First-principles data

diamond-cubic Ge (Fd-3m), O on Ge's site, net spin 1 μB at charge -1 and 0 μB at charge -2 / HISS (remark: it has rearranged away from the named sites; such values missed their lab check) / Franck–Condon shift dFC in charge state -1, from the geometry of charge state -2 0.15 eV / SHR in charge state -1, from the geometry of charge state -2 11 / ħω_eff, charge state q = -1, along the -1/-2 configuration coordinate 14 meV / Franck–Condon shift dFC in charge state -2, from the geometry of charge state -1 0.14 eV / SHR in charge state -2, from the geometry of charge state -1 11 / ħω_eff, charge state q = -2, along the -1/-2 configuration coordinate 13 meV
hexagonal zinc sulfide (P6₃mc), shear displacement of 1/3[21̄1̄0] across the (0001) slip plane, slip between the widely spaced atomic planes (shuffle) / LDA on r²SCAN geometries (remark: not checked against measurements) / unstable SFE with both in-plane and out-of-plane relaxation 854 mJ/m²
a-InGaZnO₄ (cooling rate 3 K/ps), Ga atom (bonded to 5 O; 1.60 Å from the defect) at an O vacancy holding one H (charge +1; as H on metal; the missing O was bonded to 3 Ga; nearest metals Ga at 1.6 Å, Ga at 2.1 Å, Ga at 2.7 Å, Ga at 2.8 Å and In at 3.3 Å) / r2SCAN (remark: such values missed their lab check; a learned potential made the glass; includes a lasting rearrangement of the glass) / ⁷¹Ga C_Q -9.0 MHz / asymmetry ηQ of the quadrupole coupling tensor 0.55
pristine Ag(111) surface, etch step HCl(g) → Cl (on 3 Ag) + H (on 3 Ag) (HCl breaking its H-Cl bond), surface unit cell of 1.15 nm² / RPBE//r²SCAN+rVV10 (remark: not checked against measurements) / ΔE_ads before reaction (negative if bound) 0.09 eV / ΔE_rxn (separated reactants → product) 0.00 eV
Cu 3-atom cluster on α-cristobalite SiO₂(101) with 4.9 Cl per square nanometre, prior to any reaction with the substrate / r²SCAN+rVV10 (remark: this method missed its lab check; the flat form may be barely stable, or a saddle) / energy of the heaped or upright form less the flat-lying form -0.64 eV
cubic indium phosphide (F4̄3m), F substitutional on P, uncharged, F shifted off its lattice site, akin to an interstitial next to a vacancy, 1E20 defects per cm³ / HSE06 (partly with r²SCAN force constants) + T-matrix and Boltzmann transport (remark: the same calculation in r2SCAN missed its lab check; rough, as an atom is too loosely held to be harmonic) / lattice thermal conductivity κL at 200 K 22.7 W/m-K / lattice thermal conductivity κL at 400 K 13.8 W/m-K / lattice thermal conductivity κL at 600 K 10.2 W/m-K
gas-phase conversion of SiHCl₃ to SiCl₃NHNH₂ via protonolysis by N₂H₄ with release of H₂ / PBE0-D3(BJ)//ωB97X-D3(BJ) / ΔHr(T = 298 K) -61.6 kJ/mol
amorphous HfO2 with 6.7 OH per nm², after replacing 0.8 OH per nm² by Cl, 1.20 nm² cell / rev-vdW-DF2//r²SCAN+rVV10 (remark: one patch of a glass that a learned potential made) / vacuum-level shift ΔE_vac from the unmodified surface, with the slab-interior potential as reference 0.61 eV
amorphous In-Ga-Zn oxide (In:Ga:Zn = 1:2:1), Zn atom (bonded to 4 O; 3.78 Å from the defect) at an O vacancy holding one H (charge -1; as H on metal; the missing O was bonded to 1 In, 2 Ga and 1 Zn; nearest metals Ga at 1.6 Å, In at 1.8 Å, Ga at 2.1 Å, Zn at 2.6 Å and Zn at 3.6 Å) / r2SCAN (remark: not checked against measurements; a learned potential made the glass; metals trap two of the electrons, and in HSE06 such forms are almost never as stable as charge +1; without the cell's charged background, about 0.2 eV higher per unit of positive charge; with the core hole its sign may differ) / Zn 1s binding energy shift without final-state effects, relative to the Zn average in the defect-free film 0.26 eV / Zn 1s BE shift (initial state only, same atom, defective minus pristine) -0.06 eV
4H-SiC (P63mc) with Ge on 6.25% of the C sites (3.0×10²¹ cm⁻³), periodic array of neutral dopants, site beside 4 Si (hexagonal), at the undoped r2SCAN lattice, site symmetry 3m, no spin-orbit coupling / r2SCAN (remark: not checked against measurements; another form is close in energy, and other methods may prefer it; the conduction band edge is ill-defined) / energy shift on doping of the lowest component of the split conduction band minimum -0.477 eV / fraction of conduction-band-edge spectral weight in the lowest of the split levels 22 % / E(2nd-lowest split CBM level, doped) − E_CBM(undoped) -0.117 eV / unfolding weight of the second CBM sublevel in order of increasing energy 8 % / change in energy on doping of the third-lowest component of the split conduction band edge 0.130 eV / spectral weight of the third-lowest level into which the conduction band edge splits 62 %
a-InZnO (In:Zn = 1:1), Zn atom (bonded to 4 O at 1.90 to 2.01 Å), quenched sample no. 3, free of defects / r²SCAN with semicore states (remark: such values missed their lab check; a learned potential made the glass) / ⁶⁷Zn NQCC (C_Q) -17.0 MHz
gas-phase reaction HfCl4 + cyclo[CH2SiH2CH2SiH2] → Hf(CH2SiH2CH2SiH2Cl)Cl3, second reactant: a molecular model of a carbosilane ring of two Si; surface modeled: a low-k organosilicate / ωB97X-D3(BJ) (remark: the new group bends back onto the metal, which a surface may not allow; the bond is only partly broken in the product) / interatomic distance of the former Hf–Cl bond in the product 2.78 Å / Mayer bond index for the cleaved Hf-Cl bond in the product 0.32 / Hf-C distance in the product (new bond) 2.19 Å / Mayer bond index for the Hf-C bond formed in the product 1.02 / Si-Cl distance in the product (new bond) 2.12 Å / Mayer bond index for the Si-Cl bond formed in the product 0.91
tetragonal (P42/nmc) ZrO2 with Y on 9.38% of the cation sites and V on 9.38% of the cation sites, stress-free, one quasi-random Zr26Y3V3O64 cell / r2SCAN (remark: not checked against measurements) / min(apc, bpc, cpc) 5.107 Å / intermediate axis length of the pseudocubic unit cell 5.131 Å / longest pseudocubic lattice constant 5.225 Å
wurtzite aluminum nitride (P6₃mc), complex of a N vacancy and a Si substitutional on Al, lowest-energy structure taken separately for each charge / r2SCAN (remark: not checked against measurements) / Ω_rel at q = 0 -2.1 Å³ / dE_f/dε for biaxial strain in the (001) plane, tension positive, q = 0 260 meV/% / formation energy change per unit tensile strain under [100] uniaxial stress, defect charge 0 93 meV/%
gaseous niobium pentafluoride (NbF5), Nb atom (bonded to 5 F), one molecule in free space / HSE06 ΔSCF on r²SCAN+rVV10 geometries (remark: its lab check passed, but lacked some of these elements; its calibration, in a metal, may not carry over; less sure for a transition metal in a compound) / EB(Nb 3d5/2) (E_vac = 0, calibrated to one experimental line) 217.36 eV
a CuInP2S6-type monolayer of CuInP2Se6, relaxed from a polar start, dipole pointing up / r²SCAN+rVV10 (remark: not checked against measurements; another form is lower than the polar one) / VB edge position at Γ relative to E_vac on the upper side -5.605 eV / conduction band minimum at Γ relative to the top vacuum level -4.194 eV
Fe(001)/P4mm-BaTiO₃(001)/Fe(001) junction in short circuit, 17 cation planes thick, ending in TiO2, bcc Fe strained to fit the film, abrupt single-domain model, at the interface that the polarization points toward / r²SCAN+rVV10 (remark: not checked against measurements) / number of contacts from film O to electrode Fe, normalized by interface area 12.7 per nm² / closest O(film)···Fe(electrode) contact 1.92 Å / mean contact distance between the film's oxygen and the electrode's iron atoms 1.92 Å / number of contacts from film Ti to electrode Fe, normalized by interface area 31.8 per nm² / closest Ti(film)···Fe(electrode) contact 2.72 Å / mean contact distance between the film's titanium and the electrode's iron atoms 2.84 Å
gas-phase dissociative ionization e⁻ + WF5(NEtMe) → WF4(NEtMe)⁺ + F + 2 e⁻ / ωB97M-V//ωB97X-D3(BJ) (remark: not checked against measurements) / 0 K thermochemical threshold energy 12.16 eV
gaseous 1-C4F8, name: octafluoro-1-butene / ωB97X-D3(BJ) / lowest net atomic charge on F from Hirshfeld population analysis -0.06 e / highest net charge on an individual fluorine atom from Hirshfeld population analysis -0.03 e / lowest net atomic charge on C from Hirshfeld population analysis -0.03 e / highest net charge on an individual carbon atom from Hirshfeld population analysis 0.20 e
monoclinic ZrO2 (P21/c), Os on Zr's site, net spin 2 μB at charge 0 and 1 μB at charge -1 / r2SCAN (remark: the host also self-traps holes; such energies were too low in their lab check) / vertical PL energy, valence band hole captured by the defect at q = -1 2.14 eV / vertical hole photoionization energy of the defect in charge state 0 3.61 eV
wurtzite gallium nitride (P6₃mc), O interstitial, charge -1, spin 1/2, about Cs symmetry, nucleus: Ga with 4 N at 1.95 to 1.99 Å, 4.31 Å from the atom with the most spin, mean of 2 alike / HSE06 (remark: this charge is never the stable one; the isotropic part lacks core polarization) / gallium-69 hyperfine parameter along the principal axis of weakest coupling -7.46 MHz / intermediate-magnitude principal value of the ⁶⁹Ga hyperfine tensor -9.87 MHz / largest-magnitude principal value of the ⁶⁹Ga hyperfine tensor -9.92 MHz
reaction consuming 2 Ni(CO)₄(g) and 3 SiH₂Cl₂(g) and releasing 2 SiHCl₃(g), 8 CO(g) and 2 H₂(g) per Ni₂Si(s) formed / RPBE//rev-vdW-DF2 (remark: this method missed its lab check, putting depositions too far uphill) / reaction energy (electronic) 3.74 eV / thermodynamic driving force as ΔG of reaction at 200 °C, each gas at 1 bar -1.00 eV / thermodynamic driving force as ΔG of reaction at 300 °C, each gas at 1 bar -1.89 eV / thermodynamic driving force as ΔG of reaction at 400 °C, each gas at 1 bar -2.77 eV
polar orthorhombic (Pca21) ZrO2 with Te on 6.25% of the cation sites, stress-free, one quasi-random Zr30Te2O64 cell, uniform polarization reversal with oxygen crossing the cation planes, through Pbcm / r2SCAN (remark: the same calculation in r2SCAN+rVV10 missed its lab check; real films switch at far lower fields) / homogeneous-switching coercive field from the path's steepest slope, forward 15.9 MV/cm / backward intrinsic coercive field (maximum-slope estimate from the switching path) 17.1 MV/cm
gas-phase reaction NbI5 + H2O → NbI4(OH) + HI / transition-state theory on ωB97M(2)//PBE0-D3(BJ) (remark: not checked against measurements; the barrier from the reactants' complex may be much higher) / log10 k_eff (s⁻¹) per molecule at 100 Pa co-reactant pressure and 200 °C -1.2 / log10 k_eff (s⁻¹) per molecule at 100 Pa co-reactant pressure and 300 °C -0.5 / log10 k_eff (s⁻¹) per molecule at 100 Pa co-reactant pressure and 400 °C -0.1